revTPSS gives zinc blende InSb (+2% uniaxial strain along [001]) a strain energy per atom of 1.317 meV per atom and a uniaxial stress σ (positive in tension) of 0.747 GPa.